DFT results

We ran r²SCAN on Co1 Fe6 Ni1 in R-3m and found that its ε2^inter(0.5 eV) is 23, its ε2^inter(0.75 eV) is 37, its ε2^inter(1 eV) is 51, its ε2^inter(1.25 eV) is 30, its ε2^inter(1.5 eV) is 24 and its ε2^inter(2 eV) is 21.

We ran r²SCAN on ZrNiRhPt in Pmmm and found that its ε2^inter(0.5 eV) is 13, its ε2^inter(0.75 eV) is 19, its ε2^inter(1 eV) is 21, its ε2^inter(1.25 eV) is 21, its ε2^inter(1.5 eV) is 19 and its ε2^inter(2 eV) is 29.